Relaxed structures from a DFT study of Nb on Hf's site next to Y on Hf's site in HfO2 (P21/c)

They can include metastable forms and reference structures, such as a clean host or a free molecule. Learned potentials proposed many of the starting structures, and made any amorphous part.

A periodic cell (Hf46NbO96Y), relaxed in r2SCAN:
144
Lattice="-4.2421 10.3633 -5.2226 4.2421 10.3633 5.2226 11.0983 -5.1817 -5.2226" pbc="T T T"
Hf 7.745 7.573 -8.94
O 6.18 6.491 -7.999
O 6.598 3.845 -7.797
O 6.689 9.115 -7.723
O 8.48 1.739 -7.015
O 3.37 6.912 -7.019
O 8.608 7.039 -7.014
Hf 5.073 2.797 -6.748
Hf -0.014 7.994 -6.744
Hf 5.102 7.981 -6.737
Hf 7.315 0.217 -6.309
Hf 2.195 5.397 -6.314
Y 7.307 5.359 -6.31
Hf 2.198 10.575 -6.307
Hf 7.29 10.594 -6.322
O 9.089 9.484 -6.086
O 9.047 -0.859 -6.035
O 3.912 4.324 -6.042
O 9.164 4.307 -6.001
O -1.186 9.512 -6.033
O 3.928 9.501 -6.034
O 10.861 -3.844 -5.352
O 10.835 6.592 -5.387
O 5.735 1.305 -5.34
O 10.859 1.338 -5.329
O 0.616 6.518 -5.34
O 5.661 6.572 -5.265
O 0.626 11.698 -5.328
O 5.738 11.696 -5.342
O 10.85 11.702 -5.327
O 6.158 3.783 -5.076
O 1.119 9.026 -5.112
O 6.261 9.048 -5.117
O 8.048 0.862 -4.405
O 2.908 6.025 -4.398
O -2.189 11.222 -4.386
O 2.931 11.216 -4.4
O 8.06 11.22 -4.435
O 8.082 6.068 -4.307
Hf 9.768 -0.215 -4.131
Hf 4.654 4.971 -4.126
Hf 9.764 4.952 -4.121
Hf -0.46 10.148 -4.13
Hf 4.663 10.136 -4.134
Hf 9.78 10.153 -4.113
Hf 9.77 15.323 -4.138
Hf 6.858 2.363 -3.693
Hf 11.997 2.38 -3.698
Hf 6.868 7.547 -3.689
Hf 1.763 7.553 -3.704
Hf 11.993 7.562 -3.694
Hf 1.762 12.726 -3.698
Hf 6.868 12.733 -3.708
Hf 11.979 12.745 -3.695
O 8.597 -1.716 -3.42
O 8.592 3.446 -3.42
O 3.478 3.454 -3.412
O -1.631 8.633 -3.425
O 3.491 8.623 -3.43
O 8.6 8.654 -3.424
O -1.581 13.809 -3.409
O 3.474 13.819 -3.426
O 8.55 13.832 -3.43
O 5.295 1.253 -2.719
O 10.415 1.256 -2.716
O 0.2 6.43 -2.73
O 5.295 6.43 -2.689
O 10.438 6.442 -2.728
O 0.165 11.645 -2.715
O 5.291 11.617 -2.729
O 10.408 11.592 -2.718
O 5.303 16.804 -2.725
O 5.8 -1.253 -2.5
O 0.683 3.925 -2.498
O 5.792 3.924 -2.477
O 10.908 3.919 -2.492
O 0.687 9.119 -2.51
O 5.79 9.11 -2.499
O 10.924 9.103 -2.502
O 0.64 14.265 -2.453
O 5.785 14.287 -2.502
O 2.494 1.733 -1.788
O 7.606 1.728 -1.784
O 12.739 1.717 -1.799
O 2.492 6.921 -1.786
O 7.595 6.94 -1.759
O 12.736 6.908 -1.799
O 2.494 12.094 -1.8
O 7.602 12.078 -1.812
O 2.496 17.288 -1.784
Hf -0.886 2.806 -1.527
Hf 4.222 2.81 -1.516
Hf 9.326 2.814 -1.521
Hf -0.869 7.983 -1.52
Hf 4.222 7.991 -1.52
Hf 9.334 7.99 -1.524
Nb -0.906 13.208 -1.519
Hf 4.222 13.168 -1.527
Hf 1.325 0.215 -1.092
Hf 1.329 5.4 -1.09
Hf 6.436 5.405 -1.079
Hf 11.552 5.401 -1.089
Hf 1.318 10.582 -1.092
Hf 6.434 10.575 -1.088
Hf 1.336 15.775 -1.072
O 3.05 4.321 -0.803
O 8.161 4.329 -0.815
O 13.276 4.315 -0.815
O 3.058 9.522 -0.827
O 8.164 9.504 -0.812
O 3.046 14.682 -0.818
O 4.86 6.524 -0.096
O 9.977 6.513 -0.116
O 4.865 11.698 -0.116
O 0.257 3.848 0.115
O 10.464 3.844 0.11
O 5.358 3.852 0.137
O 0.321 9.039 0.131
O 5.357 9.029 0.113
O 10.476 9.019 0.108
O 0.225 14.209 0.1
O 5.356 14.205 0.109
O 0.255 19.396 0.093
O 2.064 6.034 0.821
O 7.168 6.037 0.833
O 12.29 6.049 0.808
O 2.043 11.224 0.811
O 7.176 11.226 0.814
O 2.056 16.39 0.822
Hf 3.797 4.987 1.087
Hf 8.899 4.967 1.09
Hf 8.904 10.146 1.083
Hf 3.783 10.152 1.081
Hf 3.794 15.328 1.086
Hf 6.007 7.563 1.528
Hf 11.122 7.557 1.524
Hf 6.006 12.738 1.524
O 2.631 8.627 1.797
O 7.731 8.633 1.798
O 2.617 13.815 1.793
O 4.444 6.429 2.51
O 4.43 11.619 2.49
O 4.93 9.111 2.718
Hf 3.359 7.993 3.7

A periodic cell (Hf46NbO96Y, charge -1, net moment 1 μB), relaxed in r2SCAN:
144
Lattice="-4.2421 10.3633 -5.2226 4.2421 10.3633 5.2226 11.0983 -5.1817 -5.2226" pbc="T T T"
Hf 7.75 7.553 -8.921
O 6.188 6.43 -7.93
O 6.686 3.927 -7.732
O 6.67 9.099 -7.72
O 8.491 1.705 -7.031
O 3.353 6.914 -7.017
O 8.482 6.907 -7.026
Hf -0.018 7.987 -6.751
Hf 5.111 2.828 -6.741
Hf 5.089 7.985 -6.744
Hf 7.313 0.22 -6.311
Hf 2.193 5.397 -6.303
Nb 7.304 5.427 -6.3
Hf 2.184 10.569 -6.31
Hf 7.312 10.581 -6.314
O 8.979 4.302 -6.156
O -1.179 9.517 -6.058
O 9.036 -0.871 -6.036
O 3.905 4.314 -6.031
O 3.919 9.501 -6.037
O 9.036 9.499 -6.037
O 10.924 6.588 -5.365
O 10.859 -3.846 -5.323
O 5.733 1.329 -5.341
O 10.83 1.321 -5.329
O 0.617 6.519 -5.334
O 5.633 6.534 -5.328
O 0.622 11.7 -5.335
O 5.738 11.693 -5.329
O 10.851 11.707 -5.332
O 6.222 3.837 -5.111
O 1.119 9.019 -5.122
O 6.23 9.036 -5.114
O 7.866 6.02 -4.469
O 8.024 0.82 -4.393
O 2.912 6.025 -4.392
O -2.178 11.215 -4.405
O 2.92 11.206 -4.392
O 8.046 11.225 -4.405
Hf 9.77 -0.221 -4.133
Hf 4.666 4.97 -4.144
Y 9.767 4.996 -4.132
Hf -0.451 10.144 -4.139
Hf 9.773 10.148 -4.129
Hf 4.653 10.153 -4.136
Hf 9.785 15.323 -4.126
Hf 6.873 2.364 -3.687
Hf 11.975 2.386 -3.702
Hf 1.759 7.556 -3.699
Hf 6.836 7.574 -3.704
Hf 12.006 7.566 -3.692
Hf 1.759 12.734 -3.7
Hf 6.877 12.74 -3.693
Hf 11.993 12.738 -3.697
O -1.599 8.598 -3.469
O 8.604 -1.75 -3.432
O 8.581 3.341 -3.395
O 3.49 3.445 -3.427
O 3.494 8.621 -3.434
O 8.607 8.606 -3.446
O -1.622 13.81 -3.436
O 3.487 13.81 -3.432
O 8.6 13.823 -3.419
O 5.283 1.243 -2.718
O 10.419 1.237 -2.716
O 0.193 6.435 -2.721
O 5.291 6.441 -2.709
O 0.19 11.62 -2.735
O 5.302 11.624 -2.723
O 10.408 11.631 -2.725
O 5.292 16.797 -2.718
O 10.481 6.514 -2.646
O 5.798 -1.261 -2.509
O 0.693 3.93 -2.497
O 5.793 3.928 -2.497
O 0.691 9.119 -2.53
O 5.788 9.119 -2.497
O 10.911 9.132 -2.502
O 0.685 14.29 -2.499
O 5.791 14.29 -2.491
O 10.959 3.881 -2.437
O 2.492 1.742 -1.786
O 7.585 1.716 -1.757
O 12.742 1.713 -1.799
O 2.49 6.927 -1.786
O 7.621 6.899 -1.816
O 12.777 6.892 -1.793
O 2.502 12.099 -1.799
O 7.614 12.102 -1.79
O 2.495 17.283 -1.794
Hf -0.877 2.808 -1.517
Hf 4.222 2.811 -1.524
Hf 9.328 2.799 -1.527
Hf -0.894 8.007 -1.53
Hf 4.219 7.993 -1.519
Hf 9.349 7.98 -1.527
Hf -0.881 13.18 -1.525
Hf 4.221 13.171 -1.522
Hf 1.329 0.215 -1.087
Hf 1.318 5.409 -1.083
Hf 6.44 5.4 -1.091
Hf 11.562 5.397 -1.082
Hf 1.325 10.577 -1.092
Hf 6.444 10.589 -1.086
Hf 1.324 15.763 -1.083
O 3.053 4.333 -0.82
O 8.168 4.328 -0.819
O 13.292 4.316 -0.804
O 3.075 9.526 -0.827
O 8.162 9.507 -0.826
O 3.053 14.689 -0.819
O 4.865 6.52 -0.109
O 9.975 6.509 -0.092
O 4.87 11.703 -0.109
O 0.317 8.98 0.044
O 0.254 3.846 0.115
O 5.359 3.847 0.112
O 10.469 3.848 0.134
O 5.367 9.026 0.114
O 10.469 9.015 0.106
O 0.253 14.243 0.121
O 5.354 14.209 0.117
O 0.259 19.393 0.11
O 2.059 6.044 0.816
O 7.172 6.041 0.813
O 12.297 6.039 0.822
O 2.068 11.215 0.825
O 7.173 11.218 0.822
O 2.063 16.399 0.811
Hf 3.783 4.969 1.084
Hf 8.903 4.963 1.09
Hf 3.79 10.147 1.089
Hf 8.904 10.144 1.079
Hf 3.792 15.335 1.09
Hf 11.114 7.548 1.523
Hf 6.003 7.556 1.523
Hf 6.007 12.742 1.527
O 2.625 8.625 1.79
O 7.733 8.626 1.787
O 2.631 13.819 1.8
O 4.434 6.433 2.499
O 4.441 11.616 2.502
O 4.93 9.107 2.723
Hf 3.351 7.988 3.697

A periodic cell (Hf46NbO96Y, charge +1, net moment 1 μB), relaxed in HSEsol:
144
Lattice="-4.2175 10.3054 -5.1754 4.2175 10.3054 5.1754 11.0328 -5.1527 -5.1754" pbc="T T T"
Hf 7.698 7.533 -8.852
O 6.147 6.452 -7.912
O 6.562 3.829 -7.736
O 6.647 9.064 -7.652
O 8.424 1.735 -6.949
O 3.352 6.885 -6.943
O 8.553 7.003 -6.916
Hf 5.045 2.78 -6.693
Hf -0.012 7.949 -6.687
Hf 5.071 7.936 -6.678
Hf 7.265 0.211 -6.253
Y 7.279 5.31 -6.289
Hf 2.182 5.366 -6.255
Hf 2.179 10.519 -6.26
Hf 7.245 10.528 -6.259
O 8.992 -0.844 -5.985
O 3.909 4.319 -5.998
O 9.045 9.44 -6.049
O -1.172 9.468 -5.982
O 3.906 9.466 -5.992
O 9.122 4.283 -5.921
O 10.798 -3.825 -5.29
O 5.705 1.31 -5.286
O 10.802 1.323 -5.274
O 0.617 6.484 -5.284
O 10.762 6.535 -5.323
O 0.619 11.635 -5.274
O 5.707 11.642 -5.283
O 10.779 11.614 -5.267
O 5.695 6.529 -5.189
O 1.114 8.979 -5.076
O 6.194 9.009 -5.071
O 6.143 3.784 -5.038
O 8.004 0.872 -4.367
O 2.892 5.989 -4.354
O 7.988 11.098 -4.356
O 2.896 11.154 -4.362
O -2.189 11.146 -4.33
O 8.114 6.095 -4.226
Hf 9.709 -0.209 -4.097
Hf 4.62 4.938 -4.091
Hf 9.846 4.874 -4.081
Hf -0.457 10.096 -4.096
Hf 4.608 10.106 -4.103
Hf 9.73 10.094 -4.096
Hf 9.718 15.238 -4.106
Hf 11.95 2.334 -3.656
Hf 6.816 2.362 -3.661
Hf 1.75 7.517 -3.671
Hf 11.928 7.522 -3.655
Hf 1.745 12.667 -3.661
Hf 6.826 12.664 -3.668
Hf 11.91 12.666 -3.661
Hf 6.727 7.579 -3.618
O 8.57 8.466 -3.489
O 8.554 -1.715 -3.39
O 3.464 3.419 -3.394
O 8.524 3.513 -3.388
O -1.619 8.579 -3.393
O 3.482 8.565 -3.401
O -1.56 13.705 -3.368
O 3.46 13.731 -3.398
O 8.517 13.727 -3.419
O 5.271 1.247 -2.696
O 10.353 1.253 -2.684
O 0.201 6.393 -2.7
O 5.243 6.392 -2.65
O 10.389 6.377 -2.689
O 5.26 11.549 -2.691
O 10.349 11.522 -2.691
O 0.159 11.591 -2.675
O 5.28 16.709 -2.691
O 5.763 -1.243 -2.492
O 0.676 3.901 -2.484
O 5.752 3.907 -2.464
O 10.87 3.875 -2.479
O 10.822 9.046 -2.5
O 0.679 9.074 -2.495
O 5.749 9.062 -2.481
O 5.754 14.205 -2.489
O 0.633 14.184 -2.438
O 2.472 1.73 -1.768
O 7.565 1.736 -1.776
O 12.66 1.711 -1.759
O 2.458 6.898 -1.753
O 12.647 6.89 -1.767
O 2.474 12.038 -1.776
O 7.544 12.035 -1.779
O 2.475 17.205 -1.76
O 7.521 6.913 -1.743
Hf -0.881 2.787 -1.509
Hf 4.194 2.789 -1.507
Hf 9.273 2.805 -1.502
Hf -0.865 7.927 -1.515
Hf 4.175 7.942 -1.49
Hf 9.278 7.912 -1.512
Nb -0.896 13.13 -1.507
Hf 4.202 13.095 -1.513
Hf 1.316 0.21 -1.077
Hf 1.318 5.357 -1.08
Hf 6.389 5.368 -1.056
Hf 11.495 5.365 -1.064
Hf 1.319 10.528 -1.092
Hf 6.394 10.523 -1.069
Hf 1.334 15.682 -1.066
O 8.134 9.463 -0.858
O 3.039 4.301 -0.799
O 8.115 4.315 -0.803
O 13.214 4.305 -0.82
O 3.047 9.487 -0.825
O 3.038 14.61 -0.818
O 4.826 6.486 -0.08
O 9.918 6.478 -0.107
O 4.834 11.635 -0.099
O 0.25 3.821 0.11
O 5.324 3.83 0.128
O 10.402 3.825 0.099
O 0.346 8.962 0.122
O 5.322 8.979 0.104
O 10.413 8.967 0.093
O 0.218 14.106 0.075
O 5.327 14.127 0.1
O 0.253 19.272 0.084
O 2.044 5.96 0.831
O 7.116 5.992 0.836
O 12.212 6 0.813
O 2.009 11.136 0.819
O 7.13 11.146 0.807
O 2.036 16.283 0.819
Hf 8.846 4.941 1.084
Hf 3.781 4.952 1.083
Hf 3.762 10.096 1.077
Hf 8.856 10.09 1.061
Hf 3.776 15.244 1.073
Hf 5.971 7.526 1.517
Hf 11.057 7.519 1.515
Hf 5.966 12.665 1.513
O 2.633 8.55 1.772
O 7.697 8.573 1.763
O 2.606 13.727 1.771
O 4.421 6.389 2.5
O 4.401 11.552 2.48
O 4.901 9.062 2.687
Hf 3.349 7.94 3.667

A periodic cell (Hf46NbO96Y), relaxed in HSEsol:
144
Lattice="-4.2175 10.3054 -5.1754 4.2175 10.3054 5.1754 11.0328 -5.1527 -5.1754" pbc="T T T"
Hf 7.7 7.532 -8.855
O 6.148 6.456 -7.917
O 6.561 3.829 -7.732
O 6.648 9.064 -7.66
O 8.423 1.743 -6.942
O 3.343 6.885 -6.948
O 8.557 7.009 -6.939
Hf 5.046 2.781 -6.689
Hf -0.013 7.948 -6.685
Hf 5.073 7.934 -6.678
Hf 7.271 0.214 -6.251
Y 7.266 5.329 -6.251
Hf 2.181 5.365 -6.254
Hf 7.249 10.53 -6.263
Hf 2.184 10.514 -6.248
O 9.001 -0.842 -5.989
O 3.895 4.31 -5.994
O 9.119 4.303 -5.96
O 9.043 9.435 -6.04
O -1.172 9.471 -5.985
O 3.912 9.46 -5.987
O 10.799 -3.822 -5.295
O 5.703 1.3 -5.284
O 10.797 1.33 -5.273
O 0.613 6.482 -5.283
O 10.77 6.559 -5.334
O 0.623 11.633 -5.27
O 5.707 11.631 -5.286
O 10.788 11.636 -5.273
O 5.633 6.533 -5.214
O 1.11 8.975 -5.073
O 6.221 8.994 -5.078
O 6.121 3.763 -5.039
O 7.993 0.846 -4.358
O 2.885 5.981 -4.352
O 2.905 11.143 -4.352
O 8.007 11.145 -4.388
O 8.026 6.021 -4.26
O -2.184 11.148 -4.338
Hf 9.712 -0.212 -4.096
Hf 4.629 4.945 -4.092
Hf 9.708 4.928 -4.088
Hf -0.457 10.094 -4.094
Hf 4.636 10.082 -4.099
Hf 9.724 10.097 -4.081
Hf 9.715 15.241 -4.101
Hf 6.817 2.353 -3.658
Hf 11.924 2.368 -3.662
Hf 1.752 7.513 -3.668
Hf 6.826 7.506 -3.653
Hf 11.92 7.522 -3.661
Hf 1.749 12.658 -3.661
Hf 6.827 12.663 -3.672
Hf 11.908 12.675 -3.659
O 8.554 -1.718 -3.397
O 3.464 3.424 -3.387
O 8.551 3.414 -3.399
O -1.611 8.571 -3.403
O 3.476 8.565 -3.405
O 8.555 8.594 -3.4
O -1.562 13.716 -3.377
O 3.46 13.73 -3.403
O 8.508 13.744 -3.406
O 5.265 1.246 -2.686
O 10.357 1.248 -2.684
O 0.2 6.394 -2.697
O 5.266 6.394 -2.658
O 10.377 6.405 -2.696
O 10.35 11.527 -2.687
O 0.159 11.586 -2.679
O 5.262 11.552 -2.697
O 5.273 16.709 -2.693
O 5.763 -1.245 -2.486
O 0.676 3.904 -2.483
O 5.757 3.904 -2.463
O 10.843 3.898 -2.477
O 0.681 9.072 -2.495
O 5.753 9.061 -2.484
O 10.857 9.055 -2.49
O 5.749 14.208 -2.488
O 0.631 14.185 -2.437
O 2.472 1.735 -1.764
O 7.554 1.731 -1.76
O 12.658 1.717 -1.775
O 2.47 6.893 -1.762
O 12.653 6.882 -1.776
O 2.471 12.038 -1.776
O 7.551 12.021 -1.788
O 2.473 17.203 -1.759
O 7.542 6.913 -1.735
Hf -0.88 2.788 -1.515
Hf 4.198 2.792 -1.505
Hf 9.274 2.795 -1.509
Hf -0.864 7.939 -1.508
Hf 4.197 7.946 -1.508
Hf 9.28 7.943 -1.513
Nb -0.899 13.131 -1.509
Hf 4.198 13.092 -1.515
Hf 1.316 0.212 -1.08
Hf 1.32 5.367 -1.078
Hf 6.397 5.373 -1.067
Hf 11.483 5.369 -1.077
Hf 1.306 10.522 -1.08
Hf 6.395 10.514 -1.076
Hf 1.326 15.684 -1.063
O 3.038 4.306 -0.8
O 8.121 4.317 -0.816
O 13.206 4.303 -0.815
O 3.045 9.48 -0.827
O 8.123 9.462 -0.812
O 3.035 14.612 -0.818
O 4.833 6.488 -0.088
O 9.92 6.477 -0.107
O 4.838 11.633 -0.106
O 0.254 3.824 0.106
O 5.324 3.83 0.128
O 10.401 3.822 0.101
O 0.315 8.986 0.122
O 5.323 8.978 0.105
O 10.413 8.968 0.098
O 0.217 14.123 0.083
O 5.322 14.125 0.1
O 0.252 19.285 0.086
O 2.043 5.986 0.823
O 7.118 5.991 0.833
O 12.211 6.004 0.808
O 2.021 11.148 0.812
O 7.127 11.152 0.814
O 2.034 16.284 0.824
Hf 8.849 4.941 1.078
Hf 3.776 4.959 1.077
Hf 3.761 10.097 1.069
Hf 8.853 10.091 1.071
Hf 3.772 15.244 1.075
Hf 5.971 7.523 1.516
Hf 11.056 7.516 1.512
Hf 5.969 12.668 1.512
O 2.622 8.566 1.772
O 7.692 8.574 1.775
O 2.609 13.725 1.768
O 4.42 6.392 2.494
O 4.406 11.553 2.476
O 4.898 9.062 2.686
Hf 3.341 7.946 3.665

A periodic cell (Hf46NbO96Y, charge -1, net moment 1 μB), relaxed in HSEsol:
144
Lattice="-4.2175 10.3054 -5.1754 4.2175 10.3054 5.1754 11.0328 -5.1527 -5.1754" pbc="T T T"
Hf 7.702 7.512 -8.836
O 6.156 6.391 -7.848
O 6.644 3.909 -7.666
O 6.628 9.049 -7.658
O 8.434 1.706 -6.96
O 8.423 6.874 -6.952
O 3.326 6.887 -6.946
Hf 5.083 2.811 -6.682
Hf -0.018 7.941 -6.691
Hf 5.06 7.938 -6.685
Hf 7.267 0.216 -6.252
Hf 2.171 10.51 -6.251
Hf 7.268 10.52 -6.255
Hf 2.179 5.365 -6.244
Nb 7.259 5.394 -6.24
O 8.928 4.289 -6.108
O 8.99 -0.854 -5.99
O 3.888 4.301 -5.984
O -1.166 9.475 -6.01
O 3.903 9.46 -5.991
O 8.989 9.456 -5.989
O 10.796 -3.823 -5.267
O 5.702 1.324 -5.284
O 10.769 1.317 -5.273
O 0.615 6.483 -5.278
O 5.609 6.495 -5.277
O 10.861 6.551 -5.308
O 0.62 11.635 -5.279
O 5.706 11.628 -5.273
O 10.788 11.641 -5.276
O 6.186 3.819 -5.075
O 1.11 8.969 -5.082
O 6.19 8.983 -5.075
O 7.813 5.97 -4.422
O -2.172 11.142 -4.359
O 7.991 11.15 -4.357
O 7.969 0.804 -4.345
O 2.89 5.982 -4.346
O 2.896 11.133 -4.346
Hf 9.714 -0.218 -4.098
Hf 4.641 4.944 -4.109
Y 9.707 4.969 -4.098
Hf -0.448 10.089 -4.103
Hf 4.627 10.097 -4.101
Hf 9.716 10.093 -4.094
Hf 9.728 15.24 -4.09
Hf 6.832 2.354 -3.653
Hf 11.902 2.375 -3.666
Hf 1.747 7.516 -3.663
Hf 6.798 7.53 -3.671
Hf 11.933 7.524 -3.657
Hf 1.747 12.665 -3.665
Hf 6.836 12.671 -3.658
Hf 11.921 12.669 -3.661
O 8.562 -1.752 -3.41
O 8.542 3.311 -3.374
O 3.476 3.415 -3.404
O -1.583 8.539 -3.445
O 8.564 8.546 -3.423
O 3.48 8.562 -3.41
O -1.607 13.721 -3.411
O 3.473 13.722 -3.408
O 8.557 13.734 -3.396
O 5.255 1.237 -2.686
O 10.36 1.229 -2.683
O 0.193 6.399 -2.689
O 5.262 6.405 -2.679
O 0.19 11.554 -2.702
O 5.273 11.558 -2.69
O 10.349 11.564 -2.692
O 5.264 16.702 -2.686
O 10.419 6.473 -2.618
O 5.762 -1.252 -2.493
O 0.687 3.909 -2.482
O 5.757 3.907 -2.483
O 0.684 9.068 -2.512
O 5.753 9.068 -2.482
O 10.844 9.08 -2.486
O 0.678 14.21 -2.484
O 5.756 14.211 -2.476
O 10.892 3.86 -2.423
O 2.471 1.743 -1.763
O 12.66 1.714 -1.775
O 2.47 6.898 -1.763
O 7.568 6.873 -1.792
O 12.694 6.864 -1.77
O 2.48 12.042 -1.776
O 7.563 12.045 -1.767
O 2.473 17.197 -1.77
O 7.532 1.722 -1.734
Hf -0.871 2.791 -1.505
Hf 4.199 2.793 -1.513
Hf 9.275 2.782 -1.514
Hf 4.196 7.946 -1.508
Hf 9.294 7.934 -1.515
Hf -0.891 7.963 -1.517
Hf -0.876 13.102 -1.512
Hf 4.197 13.096 -1.511
Hf 1.319 0.213 -1.075
Hf 1.309 5.377 -1.071
Hf 6.401 5.368 -1.079
Hf 11.492 5.364 -1.071
Hf 1.316 10.516 -1.079
Hf 6.405 10.527 -1.075
Hf 1.315 15.673 -1.071
O 3.041 4.319 -0.819
O 8.128 4.316 -0.82
O 13.221 4.304 -0.804
O 3.063 9.483 -0.826
O 8.122 9.466 -0.826
O 3.042 14.619 -0.82
O 4.838 6.484 -0.1
O 9.919 6.475 -0.084
O 4.843 11.639 -0.101
O 0.308 8.932 0.039
O 0.25 3.823 0.107
O 5.325 3.825 0.103
O 10.406 3.825 0.125
O 5.334 8.975 0.104
O 10.407 8.964 0.097
O 5.321 14.129 0.108
O 0.249 14.16 0.111
O 0.255 19.284 0.102
O 2.039 5.999 0.817
O 7.123 5.996 0.813
O 12.217 5.993 0.824
O 2.051 11.142 0.824
O 7.124 11.144 0.821
O 2.043 16.296 0.812
Hf 3.762 4.942 1.073
Hf 8.852 4.937 1.078
Hf 3.769 10.092 1.077
Hf 8.853 10.09 1.068
Hf 3.77 15.251 1.079
Hf 5.966 7.515 1.511
Hf 11.048 7.508 1.512
Hf 5.971 12.673 1.515
O 2.616 8.566 1.767
O 7.695 8.567 1.763
O 2.622 13.731 1.776
O 4.41 6.397 2.485
O 4.417 11.551 2.487
O 4.899 9.057 2.691
Hf 3.333 7.942 3.662
